Calculated properties

We ran optB88-vdW on Nb_Ta in CrB-type tantalum monoboride (1 in 14) (remark: doubtful: it includes the strain energy of another functional's geometry) and found that its substitution energy is 0.14 eV.

We ran r²SCAN on Co_Fe in FeNi6Ge in P4/mmm, tetragonal (1 in 4) and found that its substitution energy is 0.66 eV.

We ran r²SCAN+SOC on Lu_Sc in BaScAu in P4/nmm, tetragonal (1 in 8) and found that its substitution energy is -0.02 eV.

When As_Fe (next to 8 Fe) in triiron aluminide in Fm-3m, cubic (1 in 24) is calculated with SOGGA11 (remark: doubtful: it includes the strain energy of another functional's geometry), the substitution energy is -0.09 eV.

We ran r²SCAN+D3(BJ) on Pb substituting for Ge in orthorhombic CuGeO3 in Pmma (1 in 8) (remark: not the ground state; doubtful) and found that its substitution energy is 3.52 eV.

When Se_As in Cs2GeAs2 in Ibam, orthorhombic (1 in 12) is calculated with MACE-MPA-0 (machine-learned potential), the substitution energy is -1.05 eV.

We ran SOGGA on Hf_Mg in chalcopyrite magnesium silicon phosphide (1 in 10) and found that its substitution energy is 1.59 eV.

When Se_S in Ca2SCl2 in R-3m, rhombohedral (1 in 7) is calculated with vdW-DF-cx, the substitution energy is 0.55 eV.

When N substituting for O in cubic perovskite BaNbO3 in Pm-3m (1 in 24) is calculated with r²SCAN (remark: doubtful), the substitution energy is 2.41 eV.

We ran MACE-MPA-0 (machine-learned potential) on Zn_Pd in CaMgPd2Si2 in P-3m1, trigonal (1 in 18) and found that its substitution energy is 1.06 eV.

When In_Au in face-centered cubic gold (1 in 27) is calculated with GGA-PBEsol (remark: doubtful), the substitution energy is -0.79 eV.

When K substituting for Rb in RbGaCr2O8 in C2/m (1 in 4) is calculated with GGA-PBEsol, the substitution energy is 0.10 eV.

We ran r²SCAN on I substituting for S (site 3 of 5) in Hf3S5Te in P3m1 (1 in 20) (remark: doubtful: it includes the strain energy of another functional's geometry) and found that its substitution energy is 1.21 eV.

When Mg_Zn in LaAu2Zn2 in I4/mmm, tetragonal (1 in 10) is calculated with MACE-MPA-0 (machine-learned potential), the substitution energy is -0.31 eV.

We ran GGA-PBEsol on Pd_Co in Nb2Fe3Co in R-3m, rhombohedral (1 in 4) and found that its substitution energy is 0.49 eV.

When B_P (4-fold site) in Sr2MnPt7P3 in F222, orthorhombic (1 in 6) is calculated with GGA-PBEsol, the substitution energy is 2.10 eV.

We ran N12 on Al_Zn in Nb2CuZn3 in P63/mmc, hexagonal (1 in 18) (remark: doubtful: it includes the strain energy of another functional's geometry) and found that its substitution energy is -0.79 eV.

We ran SOGGA on Sr_Mg in Mg2RuH4 in Cmcm, orthorhombic (1 in 16) (remark: doubtful: it includes the strain energy of another functional's geometry) and found that its substitution energy is 0.32 eV.

We ran r²SCAN+rVV10 on Pb_Bi (site 3 of 3) in ScBi3Sb2Te9 in P3m1, trigonal (1 in 9) and found that its substitution energy is -0.17 eV.

When Ni_Hf in AlB2-type hafnium diboride (1 in 8) is calculated with HSE, the substitution energy is 4.92 eV.

We ran HSE on As_S (4-fold site) in AgBS2 in R3c, rhombohedral (1 in 12) (remark: doubtful: it includes the strain energy of another functional's geometry) and found that its substitution energy is 2.37 eV.

When P_Se (site 1 of 3) in Cd5HgSe3Te3 in P3m1, trigonal (1 in 9) is calculated with r²SCAN, the substitution energy is 2.07 eV.

We ran vdW-DF3-opt2 on Cu substituting for Hf (13-fold site) in Hf3Te2 in I4/mmm (1 in 15) and found that its substitution energy is 1.37 eV.

When Pt_Ni (site 2 of 6) in Ni6Au2Cu2In5 in P3m1, trigonal (1 in 18) is calculated with GGA-PBEsol, the substitution energy is -0.74 eV.